Simulation summary

Task: estimate the RPBE//r²SCAN+rVV10 result for a neutral As atom on Ge's site in Ge(110) surface with Cl termination (1.36 nm² cell) (remark: r2SCAN+rVV10 missed its lab check; includes the strain of a crowded layer; its electronic state is in doubt).
Answer: E_seg(6→3), negative = favourable -0.19 eV

Task: estimate the rev-vdW-DF2//r²SCAN+rVV10 result for a neutral Se atom on Ge's site in H-covered Ge(110) (1.36 nm² cell) (remark: r2SCAN+rVV10 missed its lab check).
Answer: E_seg(6→3), negative = favourable 0.02 eV and segregation energy to the 4th atomic layer from the 6th (negative = energetically favored) -0.02 eV